compound	symmetry	system	functional	remark	result
tetragonal LaAl4	I4/mmm	-	PBE	-	average DOS within approximately ±0.2 eV of the Fermi level 0.507 states/eV per atom; direction-averaged Drude plasma frequency 5.083 eV; ħω_p,ab 4.872 eV; c-axis Drude plasma frequency 5.481 eV; ⟨ρλ⟩ (orientational average) 12.84 10⁻¹⁶ Ω m²; product of resistivity and electron mean free path in the ab plane 14.58 10⁻¹⁶ Ω m²
InGaNSb	Pmm2	-	PBE	doubtful	average DOS within approximately ±0.2 eV of the Fermi level 0.300 states/eV per atom
rhombohedral CuZnSe2	R3m	-	PBEsol	-	average DOS within approximately ±0.2 eV of the Fermi level 0.477 states/eV per atom; average electron speed at the Fermi level 4.600 10⁵ m/s
hexagonal TiMoCo6	P-6m2	-	WC+SOC	-	average DOS within approximately ±0.2 eV of the Fermi level 0.916 states/eV per atom
orthorhombic Mn5FeSn2	Amm2	(010) biaxial strain, ε = +1.2%	LDA	-	average DOS within approximately ±0.2 eV of the Fermi level 1.173 states/eV per atom; spin polarization near the Fermi level 0.60 %; largest atomic spin magnetic moment 2.310 μ_B
Ag5CdSn2	Pmm2	-1% uniaxial strain along [100]	vdW-DF-cx	-	average DOS within approximately ±0.2 eV of the Fermi level 0.245 states/eV per atom; E_strained − E_unstrained 0.273 meV/atom; axial stress under uniaxial loading (tensile positive) -0.729 GPa
orthorhombic dicobalt carbide	Pnnm	-	PBEsol	-	average DOS within approximately ±0.2 eV of the Fermi level 0.921 states/eV per atom
NaCl-type lanthanum monosulphide	-	-	PBE	-	average DOS within approximately ±0.2 eV of the Fermi level 0.623 states/eV per atom; average electron speed at the Fermi level 6.375 10⁵ m/s; isotropic shear modulus μ (Hill approximation) 40.73 GPa; polycrystalline Young's modulus (Hill) 104.5 GPa; stiffness matrix element C11 191.8 GPa; stiffness matrix element C12 24.23 GPa